First-principles data

formula, symmetry, case, functional, remark, defect formation energy [eV]
In5LaRh6, #65, "neutral vacancy on the rhodium sublattice (14-fold site), vs. pure elements, 36 atoms/cell", HSE, doubtful: it includes the strain energy of another functional's geometry, 1.1
ordered Cd0.5Hg0.375Zn0.125S, #6, "neutral antisite mercury on the cadmium sublattice (site 3 of 4), vs. pure elements, 32 atoms/cell", DFT-LDA, doubtful: it includes the strain energy of another functional's geometry, 0.8
Ti3In, Fm-3m, "neutral Ti vacancy (next to 8 Ti), 32-atom cell, Ti-rich", GGA-PBEsol, -, 1.0
InO4Pd2, #88, "neutral vacancy on the palladium sublattice, vs. pure elements, 28 atoms/cell", GGA-PBEsol, -, 3.9
In2O5Ti, #63, "neutral vacancy on the oxygen sublattice (4-fold site), vs. pure elements, 32 atoms/cell", GGA-PBEsol, -, 3.7
VMn2Zn, P4/mmm, "neutral Zn-on-V antisite, 32-atom cell, from the pure elements", SOGGA, doubtful: it includes the strain energy of another functional's geometry, 0.5
Ge3As2P, C2/m, "neutral Li interstitial, 36-atom cell, from the pure elements", rVV10, -, -0.5
ordered Sn0.8Ge0.2Se2, #164, "neutral lithium in an interstitial position, vs. pure elements, 45 atoms/cell", rVV10, -, -1.8